Computed values

Within EAM (force field), PdAu₄Al intermetallic [Amm2, No. 38] is found to have a bulk modulus of 149 GPa.

Within r²SCAN+rVV10, substitutional In on the Co site (In(Co)) in CoGa₂S₄ (cobalt gallium sulfide) [I-4, No. 82] (12.5% In substitution) is found to have a net spin moment of the cell of 20 μB and a largest spin moment on one atom of 2.348 μB.

The (100) surface of Ti₂VSi₂ (titanium vanadium silicide) [P4/mbm, No. 127] (12.9 Å thin film) was studied in DFT-r2SCAN, where its magnetic moment equals 0.31 μB/atom.

Within HSE12, a sheet of Sr₂SeBr₂ [R-3m, No. 166] (number of layers: 3) is found to have a calculated smallest direct gap of 5.051 eV.

A neutral Zn-on-Ga antisite (next to 2 N) in Zn3Ga2Si3N8 [Cmm2] (32-atom cell) was studied in vdW-DF-C09 (remark: doubtful), where its net spin moment of the cell equals 0.000 μB and its largest spin moment on one atom equals 0.000 μB.

A (100) film of FeSb₂O₆ (t ≈ 9 Å, outermost O atoms replaced with S) was studied in DFT-r2SCAN, where its magnetic moment equals 0.44 μB/atom.

Si4Sn3Ge [P-43m] was studied in DFT (LDA), where its formation energy equals 0.13 eV/atom.

The (110) surface of La₃CuO₆ (lanthanum copper oxide) [P2/m, No. 10] (9.5 Å thin film) was studied in DFT-r2SCAN, where its ionization potential equals 5.31 eV.